First-principles data

WC gives NaRhO2 [R-3m] (remark: doubtful) a near-Fermi-level density of states (DOS, window half-width ≈ 0.2 eV) of 0.175 states/eV per atom.
DFT (PBEsol) gives CN₂Nb₂W [I4mm] a near-Fermi-level density of states (DOS, window half-width ≈ 0.2 eV) of 0.518 states/eV per atom.
r2SCAN meta-GGA predicts that CoOsSb₄ [P2/m] (remark: doubtful) has a near-Fermi-level density of states (DOS, window half-width ≈ 0.2 eV) of 0.141 states/eV per atom.
rSCAN gives MoN₂Nb [P3̄m1] ((112̄0) in-plane biaxial strain of +3%) a near-Fermi-level density of states (DOS, window half-width ≈ 0.2 eV) of 0.414 states/eV per atom.
r2SCAN meta-GGA gives HfN [Fm3̄m] (at the lattice parameters of NbN) a near-Fermi-level density of states (DOS, window half-width ≈ 0.2 eV) of 0.274 states/eV per atom and an average Fermi velocity of 11.84 10⁵ m/s.
SCAN gives Mo₂W [P3̄m1] ((0001) in-plane biaxial strain of +1%) a near-Fermi-level density of states (DOS, window half-width ≈ 0.2 eV) of 0.508 states/eV per atom, an average Fermi velocity of 8.003 10⁵ m/s, a strain energy of 4.242 meV atom⁻¹ and a half-trace of the in-plane stress tensor (compression negative) of 4.451 GPa.
DFT (PBEsol) gives MoAu7 [Fm-3m] a near-Fermi-level density of states (DOS, window half-width ≈ 0.2 eV) of 0.570 states/eV per atom, a spin polarisation of the electronic states near the Fermi level of -17.04 % and a highest spin moment of any atom of 2.318 Bohr magnetons.
TPSS predicts that AlNZr₂ MAX phase ((0001) in-plane biaxial strain of +0.8%) has a near-Fermi-level density of states (DOS, window half-width ≈ 0.2 eV) of 0.379 states/eV per atom.
DFT-LDA predicts that C₅MoSi₂Ti₂ [R3m] has a near-Fermi-level density of states (DOS, window half-width ≈ 0.2 eV) of 0.370 states/eV per atom.
DFT (PBEsol) predicts that CaCuH₃ [Pm3̄m] has a near-Fermi-level density of states (DOS, window half-width ≈ 0.2 eV) of 0.041 states/eV per atom, a Hill shear modulus of 51.30 GPa, an aggregate Young's modulus Y (VRH) of 127.6 GPa, an elastic tensor component C11 of 144.6 GPa, an elastic tensor component C12 of 52.11 GPa and an elastic tensor component C44 of 54.98 GPa.
r2SCAN meta-GGA predicts that NbCoSi [P-62m] (+1.12% shear strain between [0001] and [1-100]) has a near-Fermi-level density of states (DOS, window half-width ≈ 0.2 eV) of 0.753 states/eV per atom, a strain energy of 0.808 meV atom⁻¹ and a shear stress component of 1.743 GPa.
revPBE gives PtGe [F-43m] a near-Fermi-level density of states (DOS, window half-width ≈ 0.2 eV) of 0.447 states/eV per atom and an average Fermi velocity of 9.053 10⁵ m/s.
DFT-LDA gives Au₂In [I4/mmm] (at the lattice parameters of Au₂Al) a near-Fermi-level density of states (DOS, window half-width ≈ 0.2 eV) of 0.234 states/eV per atom and an average Fermi velocity of 12.43 10⁵ m/s.
DFT (PBEsol) predicts that CSi₃ [P3m1] has a near-Fermi-level density of states (DOS, window half-width ≈ 0.2 eV) of 0.240 states/eV per atom and an average Fermi velocity of 5.536 10⁵ m/s.
DFT (PBE) predicts that Cr₂N₂NbTa [P4mm] (at the lattice parameters of NbWCr₂N₂) (remark: doubtful: the average over energy may be far from the value at the Fermi level itself, and can even change the other way) has a near-Fermi-level density of states (DOS, window half-width ≈ 0.2 eV) of 0.358 states/eV per atom.
DFT-LDA predicts that BiS₄V [P6̄m2] (uniaxial strain ∥ [112̄0]: +2.4%, transverse dimensions constant) has a near-Fermi-level density of states (DOS, window half-width ≈ 0.2 eV) of 0.812 states/eV per atom, a spin polarisation of the electronic states near the Fermi level of -28.41 % and a highest spin moment of any atom of 0.632 Bohr magnetons.